| crystal | case | functional | remark | result |
|---|---|---|---|---|
| reaction Ru(acac)3* → Ru(acac)2* + acac* on Al/Ru-terminated RuAl(110) | acac: acetylacetonate | RPBE//rev-vdW-DF2 | - | transition-state energy relative to the adsorbed reactant 0.23 eV; transition-state level on the energy profile, with the gas-phase reactant as zero 0.24 eV |
| reaction Rh(hfac)(CO)2* → Rh(CO)2* + hfac* on Rh(111) precovered with 10.2 Si per nm² | 1.57 nm² cell, hfac: hexafluoroacetylacetonate | RPBE//rev-vdW-DF2 | the surface itself rearranges | transition-state energy relative to the adsorbed reactant 0.18 eV |
| SiHCl3* → SiHCl2* + Cl* step on Ni/Si-terminated NiSi(111) carrying 1.9 preadsorbed N,N'-dimethylacetamidinate (Me-amd) ligands per nm² | 1.54 nm² cell, Me-amd: N,N'-dimethylacetamidinate | r2SCAN+rVV10//rev-vdW-DF2 | the same calculation in rev-vdW-DF2 missed its lab check on clean surfaces' barriers; the layer rearranges into a higher form than its reference, and a lower one may exist; the search may have missed a lower arrangement of the layer; the path may rise further; only an estimate, as no saddle converged | transition-state energy relative to the adsorbed reactant 0.80 eV; reverse barrier height, Eb,rev, from products at infinite separation on the surface 1.85 eV; transition-state level on the energy profile, with the gas-phase reactant as zero 0.17 eV |
| surface reaction SiF4* → SiF3* + F* on CsCl-type RuSi (110), Ru/Si-terminated, carrying 3.1 Cl per nm² beforehand | in-plane cell area 0.97 nm² | RPBE//rev-vdW-DF2 | DFT didn't follow the whole path; the reactant is unbound in this method, so this means little | transition-state energy relative to the adsorbed reactant 1.21 eV |
| reaction Al(CH3CH(CH2)CH3)(Me-amd)* → Al(CH3CH(CH2)CH3)* + Me-amd* on Al/Cu-terminated θ-CuAl2(101) | Me-amd: N,N'-dimethylacetamidinate | optB88-vdW//rev-vdW-DF2 | the same calculation in rev-vdW-DF2 missed its lab check; DFT didn't follow the whole path | transition-state energy relative to the adsorbed reactant 0.71 eV |
| reaction Mo((CH3)3CN)(N(CH3)2)2* → Mo((CH3)3CN)(N(CH3)2)* + N(CH3)2* on Mo/N-terminated β-Mo2N(001) | - | r2SCAN+rVV10//rev-vdW-DF2 | the same calculation in rev-vdW-DF2 missed its lab check; the program warned about an electronic state; only an estimate, as no saddle converged | transition-state energy relative to the adsorbed reactant 0.51 eV |
| reaction Sc(cyclo[CCHCHCHCH])Cp2* → ScCp2* + cyclo[CCHCHCHCH]* on Sc/Si-terminated ScSi(010) (axes c < a < b) | - | RPBE//rev-vdW-DF2 | an adsorbate's ring lies on the surface, and has nearly left its metal; the saddle has no imaginary mode on a rigid slab; the barrier may be too low, as DFT didn't follow the whole path | transition-state energy relative to the adsorbed reactant 0.67 eV |
| dissociation of adsorbed Si2Cl6 into adsorbed SiCl2SiCl3 and Cl on Br-covered, Si-terminated tetragonal MoSi2(112) (4.8 Br nm⁻²) | in-plane cell area 1.24 nm² | r2SCAN+rVV10//rev-vdW-DF2 | the same calculation in rev-vdW-DF2 missed its lab check on clean surfaces' barriers; the surface itself rearranges; the layer rearranges into a higher form than its reference, and a lower one may exist; the saddle is mainly another motion than the bond's breaking | transition-state energy relative to the adsorbed reactant 1.77 eV; transition-state level on the energy profile, with the gas-phase reactant as zero 1.35 eV |
| the reaction HCOOH* → HCOO* + H* on Ir(211) precovered with 9.1 CO per nm² | 1.09 nm² cell | RPBE//rev-vdW-DF2 | the reactant is unbound in this method, so this means little | transition-state energy relative to the adsorbed reactant 0.73 eV |
| MoO2Br2* → MoO2Br* + Br* on Si-terminated Mo3Si(110) with 7.4 Br nm⁻² preadsorbed | in-plane cell area 1.35 nm² | r2SCAN+rVV10//rev-vdW-DF2 | the same calculation in rev-vdW-DF2 missed its lab check on clean surfaces' barriers; only an estimate, as no saddle converged | transition-state energy relative to the adsorbed reactant 1.37 eV; transition-state level on the energy profile, with the gas-phase reactant as zero 0.94 eV |
| reaction Ni(CH2CHCH2)(Cp)* → Ni(CH2CHCH)(Cp)* + H* on Ni-terminated δ-Ni2Si(100) (axes b < a < c) precovered with 22.9 Ni per nm² | in-plane cell area 1.05 nm² | r2SCAN+rVV10//rev-vdW-DF2 | the same calculation in rev-vdW-DF2 missed its lab check on clean surfaces' barriers; may include the slab's own magnetism; an adsorbate's ring lies on the surface, and has nearly left its metal; an adsorbed state may be short-lived; the barrier may be too high, as the path starts above the reactants' lowest state; the program warned about an electronic state | transition-state energy relative to the adsorbed reactant 0.40 eV |
| cyclo[CH2CH2CH2CH2CH](a) → cyclo[CH2CH2CH2CHCH](a) + H(a) step on a Ni2Al3(10-11) slab with Al termination | - | r2SCAN+rVV10//rev-vdW-DF2 | the same calculation in rev-vdW-DF2 missed its lab check | transition-state energy relative to the adsorbed reactant 1.16 eV |
| surface reaction MoO2Cl2_ads → MoO2Cl_ads + Cl_ads on Mo(110) with 14.3 × 10¹⁴ cm⁻² of preadsorbed Al | in-plane cell area 1.12 nm² | optB88-vdW//rev-vdW-DF2 | the same calculation in rev-vdW-DF2 missed its lab check on clean surfaces' barriers; it may split as it lands | transition-state energy relative to the adsorbed reactant 0.24 eV |
| the reaction Ni(Cp)* → Ni(cyclo[CCHCHCHCH])* + H* on Al-terminated NiAl(100) | - | optB88-vdW//rev-vdW-DF2 | the same calculation in rev-vdW-DF2 missed its lab check | transition-state energy relative to the adsorbed reactant 1.47 eV |
| cyclo[CH(SiI3)CHCHCHCH](a) → cyclo[CH(SiI2)CHCHCHCH](a) + I(a) step on a Mo5Si3(110) slab with Si termination | - | rev-vdW-DF2 | this method missed its lab check; an earlier saddle may be higher | transition-state energy relative to the adsorbed reactant 0.42 eV; transition-state level on the energy profile, with the gas-phase reactant as zero -1.45 eV |
| the reaction TiCpCl3* → TiCpCl2* + Cl* on Si/Ti-terminated Ti5Si3(0001) | - | RPBE//rev-vdW-DF2 | the program warned about an electronic state; the path may rise further; it probably has a faster way to split; only an estimate, as no saddle converged | transition-state energy relative to the adsorbed reactant 0.00 eV; transition-state level on the energy profile, with the gas-phase reactant as zero -1.04 eV |
| reaction Me-amd* → CH3NC(CH3)NCH2* + H* on Ru(10-15) precovered with 3.0 O per nm² | 1.35 nm² cell, Me-amd: N,N'-dimethylacetamidinate | optB88-vdW//rev-vdW-DF2 | the same calculation in rev-vdW-DF2 missed its lab check on clean surfaces' barriers | transition-state energy relative to the adsorbed reactant 0.67 eV; reverse barrier height, Eb,rev, from products at infinite separation on the surface 0.59 eV; ΔETS relative to the clean surface (gas-phase reference for both) 0.25 eV |
| Pt(111) surface reaction cyclo[CH2CH2CH2CHCHCH]* → 1,3-cyclohexadiene* + H* | chd: 1,3-cyclohexadiene | r2SCAN+rVV10//rev-vdW-DF2 | the same calculation in rev-vdW-DF2 missed its lab check | transition-state energy relative to the adsorbed reactant 0.76 eV |
| *Ta(CH3O)4 decomposition to *Ta(CH3O)3 + *CH3O over the Al-terminated (110) facet of Al3Ta already covered by 10.8 O adatoms per nm² | in-plane cell area 1.4 nm² | rev-vdW-DF2 | this method missed its lab check on clean surfaces' barriers; the surface itself rearranges; the layer rearranges into a lower form than its reference; the layer has a lower arrangement that the search missed; the barrier may be too high, as the path starts above the reactants' lowest state; the saddle has no imaginary mode on a rigid slab; counts from the reactant's rearranged layer; the barrier may be too low, as DFT didn't follow the whole path | transition-state energy relative to the adsorbed reactant 1.28 eV |
| reaction Hf(CH3)(Cp)* → Hf(Cp)* + CH3* on Si-terminated HfSi(210) (axes b < c < a) | - | RPBE//rev-vdW-DF2 | - | transition-state energy relative to the adsorbed reactant 1.39 eV |
| CH2CHCO(a) → CHCHCO(a) + H(a) on the Ni(111) facet | - | optB88-vdW//rev-vdW-DF2 | the same calculation in rev-vdW-DF2 missed its lab check | transition-state energy relative to the adsorbed reactant 0.51 eV |
| reaction SiH3N(CH3)2* → N(CH3)2* + SiH3* on Si-terminated PtSi(011) (axes b < a < c) precovered with 6.3 Cl per nm² | in-plane cell area 1.58 nm² | RPBE//rev-vdW-DF2 | the surface itself rearranges; the reactant is unbound in this method, so this means little | transition-state energy relative to the adsorbed reactant 2.33 eV |
| the reaction Si3H8* → SiH3SiH2SiH2* + H* on Co/Si-terminated CoSi(100) precovered with 3.4 CH2CHCH2 per nm² | 1.17 nm² cell | RPBE//rev-vdW-DF2 | the layer rearranges into a higher form than its reference, and a lower one may exist; it may split as it lands; the reactant is unbound in this method, so this means little; the top lies below the separated reactants or products | transition-state energy relative to the adsorbed reactant 0.07 eV |
| reaction Ta((CH3)3CN)(N(CH3)2)2(NH2)* → Ta((CH3)3CN)(N(CH3)2)2(NH)* + H* on N-terminated ε-TaN(10-11) | - | rev-vdW-DF2 | this method missed its lab check | transition-state energy relative to the adsorbed reactant 1.07 eV |
| reaction Si2H6* → SiH3SiH2* + H* on Si-terminated CoSi2(111) precovered with 1.3 iPr-amd per nm² | 1.49 nm² cell, iPr-amd: N,N'-diisopropylacetamidinate | RPBE//rev-vdW-DF2 | the reactant is unbound in this method, so this means little | transition-state energy relative to the adsorbed reactant 1.66 eV |
| the reaction SiH3N(CH3)2* → SiH2N(CH3)2* + H* on Si-terminated MnP-type RhSi(011) (axes b < a < c) precovered with 12.6 Si per nm² | 1.58 nm² cell | optB88-vdW//rev-vdW-DF2 | the same calculation in rev-vdW-DF2 missed its lab check on clean surfaces' barriers; the search may have missed a lower arrangement of the layer | transition-state energy relative to the adsorbed reactant 0.45 eV; transition-state level on the energy profile, with the gas-phase reactant as zero -0.42 eV |
| dissociation of adsorbed Al(CH3)2Cl2 into adsorbed Al(CH3)Cl2 and CH3 on Al/Cu-terminated η2-CuAl(001) (axis setting b < c < a) | - | r2SCAN+rVV10//rev-vdW-DF2 | the same calculation in rev-vdW-DF2 missed its lab check | transition-state energy relative to the adsorbed reactant 0.34 eV |
| elementary step Hf(NH2)F3* → HfF3* + NH2* on HfN(100) with mixed Hf/N termination | - | RPBE//rev-vdW-DF2 | - | transition-state energy relative to the adsorbed reactant 0.94 eV |